Computed values

Formula & Space group & measured & Functional & Remark & E$_{f}$ [eV per atom] \\
\hline
CaMg$_{2}$ & P6$_{3}$/mmc & formation enthalpy = -39.3 kJ/mol & r²SCAN & - & -0.1 \\
Sn$_{2}$PtS$_{6}$ & P$\bar{3}$m1 & - & PET-OMat-S+D3(BJ) (machine-learned potential) & - & -0.5 \\
MnFePd$_{2}$ & Pmmm & - & PW91 & not the ground state; doubtful: it includes the strain energy of another functional's geometry & -0.1 \\
Ru$_{4}$Ge$_{3}$Si & R3 & - & PBE & doubtful: it includes the strain energy of another functional's geometry & -0.3 \\
InGaPAs & Pm & - & PET-MAD-S 1.6 (machine-learned potential) & - & -0.4 \\
Na$_{4}$CuFeF$_{8}$ & I4/mcm & - & PBE+U & - & -2.6 \\
Sr$_{3}$CrMn$_{2}$O$_{9}$ & R3m & - & PBE+U & - & -2.5 \\
Ta$_{2}$WSi$_{3}$ & Cmcm & - & PBEsol & - & 0.1 \\